Calculated properties

non-crystalline SiO2 with free OH at an areal density of 1.4 nm⁻², etch step (*O)2Si(OH)2 + H2O(g) + H2O(g) → (*O)Si(OH)3 + *OH + H2O(g) (H2O breaking the Si-O back bond, with a second H2O as the proton's relay; once the site has reacted with 1 H2O), Si site with initial Si-O bond lengths of 1.61, 1.62, 1.63 and 1.63 Å, cleavage of the 1.63 Å bond, 1.45 nm² surface cell by r2SCAN+rVV10 (remark: one patch of a glass that a learned potential made; one site of one small amorphous model; the surface is metastable, as it has a lower form) -> change in supercell dipole along the outward surface normal, from the pre-reaction surface to the post-reaction surface free of gaseous products -0.37 e Å
non-crystalline SiOₓ of composition x = 1.75 (Si40O70 cell), reaction Si-O + HCl → Si-Cl + H-O of one molecule with one Si-O bond, for cleavage of one representative 1.62 Å bond between the attacked Si, bound to 3 O and 1 Si, and the leaving O, bridging 2 Si at 156° by rev-vdW-DF2 on r2SCAN+rVV10 geometries (remark: barely checked against measurements; the glass is a bond-switching model; probably about 0.2 eV too low, to judge by coupled cluster on molecules) -> transition-state energy relative to the gas-phase molecule and pristine glass 2.10 eV, barrier to reaction from the molecule's energetically most favourable state beside the bond 1.07 eV
diamond-cubic Ge (space group Fd-3m), monovacancy neighboring oxygen in an interstitial position (V_Ge–O_i), μ_tot(q = -1) = 1 μB, μ_tot(q = -2) = 0 μB by DD-r2SCAN (remark: such values missed their lab check) -> Franck–Condon energy E_FC in final charge state -1, from the ground-state geometry of initial charge state -2 0.12 eV, Huang-Rhys parameter for charge state -1, from the relaxed geometry of charge state -2 9.6, effective phonon frequency ħΩ for charge state -1 in the -1/-2 configuration coordinate diagram 13 meV, Franck–Condon energy E_FC in final charge state -2, from the ground-state geometry of initial charge state -1 0.12 eV, Huang-Rhys parameter for charge state -2, from the relaxed geometry of charge state -1 9.6, effective phonon frequency ħΩ for charge state -2 in the -1/-2 configuration coordinate diagram 12 meV
initially unpassivated rhodium (111) surface with sulfur adsorbed to an areal density of 4.0 atoms/nm², cell area 0.75 nm² by RPBE//r2SCAN+rVV10 (remark: r2SCAN+rVV10 missed its lab check on level shifts; r2SCAN+rVV10's magnetism here may be an artefact) -> WF 5.04 eV, Φ(modified) − Φ(unmodified) 0.05 eV
V_O defect in the vicinity of the interface between Al2O3 and the In-terminated (001) surface of InP, 4.6 Å into the amorphous Al2O3 from interface 1, the upper cation-terminated (001) face of InP against Al2O3, at a site bonded to 3 Al by DFT-HSE06 (remark: one site in one model; a charge may be bound only by the small cell) -> integrated spin density in charge state +1 1 Bohr magnetons, shortest Al-Al distance across the vacancy in charge state +1 3.36 Å, largest local magnetic moment by Hirshfeld analysis, on Al, charge state +1 0.48 Bohr magnetons
reactant adduct in the vapor-phase protolysis step Al(CH3O)F2 + CH3OH → Al(CH3O)2F + HF, 2S+1 = 1 by ωB97X-D3(BJ) -> aluminum–fluorine distance for the bond that the reaction cleaves 1.67 Å, Mayer bond order for the aluminum–fluorine bond that undergoes cleavage in the reaction 1.05, hydrogen–oxygen distance for the bond that the reaction cleaves 0.97 Å, Mayer bond order for the hydrogen–oxygen bond that undergoes cleavage in the reaction 0.92, aluminum–oxygen distance for the bond that the reaction forms 1.92 Å, Mayer bond order (MBO) of the Al–O bond created during the reaction 0.55
β-Si3N4 (0001) slab with 6.0 surface NH2 and 6.0 surface NH per square nanometer, etch step (*N)2(*NH)Si(NH2) + HF(g) + MeOH(g) → (*N)2(*NH)SiF + CH3OH(g) + NH3(g) (HF replacing NH2, with MeOH as the proton's relay), cell area 1.50 nm² by ωB97M-V//r2SCAN+rVV10 with a CCSD(T) cluster correction (remark: not checked against measurements; a proton is already shared or passed in the adsorbed state; other bonds change too) -> ΔE_co-ads of the two molecules prior to reaction (negative means binding) -1.24 eV
a-InGaZnO (In:Ga:Zn = 1:1:4), O atom (neighbours Zn at 1.93 Å (which has 4 O), Zn at 1.97 Å (4 O), Zn at 2.01 Å (5 O), Zn at 2.01 Å (4 O)), defect-free, melt-quenched sample 5, broadened by 1 eV, energy scale aligned to the experimental peak of ZnO by r2SCAN with half a core hole (remark: not checked against measurements; a learned potential made the glass) -> cross section at the 1st of 3 maxima in the O K-edge NEXAFS spectrum 0.75 Mb, O K-edge XAS intensity at the top of peak 2 of 3 (as a cross section) 0.92 Mb, photoabsorption cross-section σ at the 3rd of 3 O K-edge peaks 0.99 Mb
amorphous In-Zn oxide (In:Zn = 1:5), O atom (bonded to 1 In and 3 Zn; 3.52 Å from the defect) at an O vacancy holding one H (charge -1; as H on metal; the missing O was bonded to 1 In and 3 Zn; nearest metals Zn at 1.9 Å, Zn at 2.0 Å, Zn at 2.1 Å, In at 2.6 Å and Zn at 3.1 Å) by HSE06 on r2SCAN geometries (remark: such values missed their lab check; a learned potential made the glass; metals trap two of the electrons, and in HSE06 such forms are almost never as stable as charge +1) -> NQCC C_Q for ¹⁷O -3.42 MHz
ligand redistribution CoCl2(g) + AlH(CH3)2(g) → CoHCl(g) + Al(CH3)2Cl(g) by ωB97X-D3(BJ) -> reaction entropy change ΔS at 298 K and a pressure of 1 bar 5.2 J/(mol K), ΔZPE_rxn -0.7 kJ mol⁻¹
bare m-HfO2(-111), band of the symmetric Si-Cl stretch of Cl bonded to Si (mixed with the Si-Cl stretch of Cl bonded to Hf and Si; one mode per cell) at the reacting site after the step SiCl4 → SiCl3* + Cl*, simulation cell of 1.3 nm² by rev-vdW-DF2 (remark: such values missed their lab check in r2SCAN+rVV10; the product may have lower forms) -> harmonic normal-mode frequency 535 cm-1
gas-phase ion-pair formation e⁻ + GaMe2(NMe3) → GaMe(NMe3)⁺ + CH3⁻ + e⁻ by CCSD(T)//ωB97X-D3(BJ) (remark: not checked against measurements) -> thermochemical onset at 0 K 8.06 eV
CH3CH2O adsorbed on the Mo(110) surface at an ethylbenzene precoverage of 1.7 nm⁻², 1.75 nm² cell, PhEt: ethylbenzene by r2SCAN+rVV10//rev-vdW-DF2 (remark: the same calculation in rev-vdW-DF2 missed its lab check on clean surfaces; the search may have missed a lower arrangement of the layer) -> E_f [CH4(g)/H2O(g)/H2(g) reference] 0.11 eV
reaction Cu(hfac)2(g) + 2 Al(CH3CH(CH2)CH3)3(g) → CuAl2(s) + 4/7 Hhfac(g) + 6/7 CF2CCHCCF(g) + 6 CH3C(CH2)CH3(g) + 20/7 CO(g) + 6 HF(g), Hhfac: hexafluoroacetylacetone (enol), hfac: hexafluoroacetylacetonate by optB88-vdW//rev-vdW-DF2 (remark: this method missed its lab check, putting depositions too far uphill) -> reaction energy (electronic) 7.68 eV, ΔG at 200 °C with each gas at 1 bar -3.45 eV, ΔG at 300 °C with each gas at 1 bar -5.58 eV, ΔG at 400 °C with each gas at 1 bar -7.70 eV
Si3Ge:O (P-4m2, [O] = 7.5×10²⁰ cm⁻³, 6.25% of Ge sites), ordered alloy, periodic array of neutral dopants, at the undoped r2SCAN lattice, site symmetry mm2, no spin-orbit coupling by DFT-r2SCAN (remark: not checked against measurements; the valence band edge is ill-defined) -> calculated average in-gap impurity band energy relative to the VBM 0.49 eV, calculated bottom of the impurity band in the band gap, measured from the valence band maximum 0.29 eV, calculated top of the impurity band in the band gap, measured from the valence band maximum 0.81 eV, electron occupancy of the impurity band in the bandgap 0.0 %, O site-projected character of the impurity band (IB) within the bandgap 1 %, weight on the first coordination shell of O of the impurity band (IB) within the bandgap 42 %
an adatom of H on free-standing monolayer WSi2N4 by rev-vdW-DF2 (remark: not checked against measurements) -> binding energy of the free neutral atom to the sheet (positive if bound) 0.94 eV
GeSe glass, reaction Ge-Ge + CH3OH → Ge-OCH3 + H-Ge of one molecule with one Ge-Ge bond, at one 2.52 Å Ge–Ge bond chosen for both a low-energy transition state and a low-energy product, with the attacked Ge bonded to 3 Se and 1 Ge and the leaving Ge bonded to 2 Se and 2 Ge at 96°, 102° and 140° to the bond by PBE0-D3(BJ) on r2SCAN+rVV10 geometries (remark: a learned potential made the glass) -> calculated supercell bandgap at the Γ point prior to insertion of the molecule 1.97 eV, calculated E_g (supercell, Γ, pre-reaction complex) 1.93 eV, calculated supercell band gap at Γ in the product state 1.86 eV
2H-AlN, iridium on the aluminum site (IrAl), charge 0, spin 1, about C3v symmetry, nucleus: N with 4 Al at 1.87 to 1.90 Å, 4.79 Å from the atom with the most spin, mean of 6 alike by DFT-HSE06 -> smallest-magnitude principal value of the ¹⁴N hyperfine tensor 0.96 MHz, ¹⁴N HFC principal value A_ii (second largest in magnitude) 0.98 MHz, largest-magnitude principal value of the ¹⁴N hyperfine tensor 1.83 MHz, part of the ¹⁴N hyperfine constant a_iso due to core-electron spin polarization -0.22 MHz
the reaction CoI2* → CoI* + I* on Co/Si-terminated CoSi2(110) by optB88-vdW//rev-vdW-DF2 (remark: this method puts whole depositions too far uphill) -> ΔE_r (each adsorbed species calculated separately) -0.89 eV
alpha-SnO (space group P4/nmm), F on O's site next to a vacancy of Sn, charge -1, atom: Sn with 3 O at 2.09 to 2.26 Å and 1 F at 2.34 Å, 2.3 Å from the defect by r2SCAN ΔSCF (remark: such values missed their lab check, which had only other elements) -> change in tin 3d binding energy from its perfect-crystal value -0.15 eV, initial-state term of ΔE_B(Sn 3d) (defective minus perfect crystal) -0.18 eV, final-state contribution to the Sn 3d core-level shift relative to the perfect crystal 0.03 eV
diamond cubic Si (space group Fd-3m), gold substitutional neighboring oxygen in an interstitial position (Au_Si–O_i), lowest-energy configuration for each charge state by DFT-HSE06 -> P_min (q = 0), lowest principal value of the elastic dipole tensor P_ij (P > 0 for expansion) -0.1 eV, P_2 (q = 0), elastic dipole tensor eigenvalue with P_1 ≤ P_2 ≤ P_3 (positive for expansion) 5.0 eV, highest principal component of the elastic dipole tensor, P_max (charge state 0, positive for expansion of the host) 20.1 eV
initially bare bixbyite Y2O3(111), after replacing 4.6 O per nm² by 2 Br each, reaction O(surface) + Br2(g) → 2 Br(surface) + 1/2 O2(g), 1.94 nm² cell by r2SCAN+rVV10 (remark: not checked against measurements; a rebuilt layer, which a real surface needn't reach) -> ΔE_r averaged over coverage from 0 to this value -1.18 eV
bare GaN(10-10), O atom (bonded to C, and to Ga of the surface) of intact adsorbed CoCp(CO)2, coverage 1.01 per nm² by r2SCAN+rVV10 -> r(O-C) 1.26 Å, O–Ga bond length to the surface 2.15 Å, z coordinate relative to the highest non-hydrogen atom of the slab without adsorbate 1.5 Å
gaseous SiMe3(NEtMe), name: (ethylmethylamino)trimethylsilane by binary-encounter-Bethe (BEB) theory on G0W0 levels//ωB97X-D3(BJ) (remark: this method missed its lab check) -> maximum total electron-impact ionization cross section 24.7 Å²
alpha-Al2O3 (space group R-3c), Mg on Al's site next to N on O's site, charge +3, spin 1/2, about C1 symmetry, nucleus: Al with 6 O at 1.79 to 2.15 Å, 2.56 Å from the atom with the most spin by PBEsol on HSE06 geometries -> aluminum-27 nuclear quadrupole coupling eQV_zz/h 7.95 MHz, Voronoi spin population of the atom 0.003 electrons
a-GaZnO (Ga:Zn = 1:2), O atom (bonded to 3 Zn; 2.89 Å from the defect) at interstitial H (charge -1; as H on metal; nearest metals Zn at 1.6 Å, Zn at 1.7 Å, Zn at 2.9 Å, Zn at 3.1 Å and Ga at 3.2 Å) by DFT-r2SCAN (remark: such values missed their lab check; a learned potential made the glass; usually not the lowest form at this charge) -> NQCC C_Q for ¹⁷O 4.66 MHz, asymmetry parameter η of the electric field gradient tensor 0.78
a single Mn adatom at a B step (with a triangular microfacet) of Ru(0001) by RPBE (remark: the same calculation in r2SCAN+rVV10 missed its lab check on barriers) -> terrace migration energy for hopping, upper terrace 0.159 eV, E_d for hopping along the lower side of the step edge 0.269 eV, descent saddle-point energy for the hop mechanism, relative to the upper-edge adsorption site 0.577 eV, ES barrier for descent by hopping, E_saddle(step) − E_saddle(terrace) 0.539 eV, step-down diffusion barrier via atomic exchange, relative to the upper-edge site 0.891 eV, Ehrlich–Schwoebel barrier for exchange (step-descent saddle energy minus terrace saddle energy) 0.854 eV
bare In0.5Ga0.5As (110) substrate, O atom (bonded to O, and to As of the surface) of intact adsorbed O2, surface coverage 0.69 nm⁻² by r2SCAN on r2SCAN+rVV10 geometries (remark: the alloy is an ordered stand-in; a bond of the surface opens) -> ground-state partial charge on O from Bader analysis -0.60 e
non-crystalline HfO2 layer over a non-crystalline In3GaZn2O8 underlayer, In atom (bonded to 3 O at 2.15 to 2.45 Å; 1.6 Å from the defect's centre; 0.5 Å into the amorphous In3GaZn2O8 from the interface) at an O vacancy (charge 0; 0.7 Å into the amorphous In3GaZn2O8 from the interface) in a stack by r2SCAN ΔSCF on HSE06 geometries (remark: atoms' shifts narrowly missed their lab check; one small model of the interface) -> In 3d XPS peak shift toward higher binding energy from the average position inside the amorphous In3GaZn2O8 before the defect is introduced -0.14 eV
intermediate of the gas-phase ligand exchange Ir(hfac)(CO)2 + AlCl3 → IrCl(CO)2 + Al(hfac)Cl2, singlet, with both the old and the new bonds; hfac: hexafluoroacetylacetonate by PBE0-D3(BJ)//ωB97X-D3(BJ) (remark: not checked against measurements) -> H_rel (298 K, separated reactants as zero) -91.1 kJ mol⁻¹
amorphous Ga-Zn oxide (Ga:Zn = 1:5), O atom (bonded to 4 Zn at 1.92 to 2.00 Å) (the lower in coupling of 2 such), defect-free, quenched sample 7 by DFT-r2SCAN (remark: such values missed their lab check; a learned potential made the glass; the sign means little, as η is near 1) -> NQCC C_Q for ¹⁷O 2.12 MHz, asymmetry parameter η of the electric field gradient tensor 0.97
one Cl atom replacing one O atom in amorphous In-Ga-Zn oxide (In:Ga:Zn atomic ratio 4:2:3) by DFT-r2SCAN (remark: a learned potential made the glass; not checked against measurements; some of its traps are shallow in r2SCAN, and may ionise in a larger cell) -> site-to-site variation (standard deviation) of the +1/-1 defect level 0.15 eV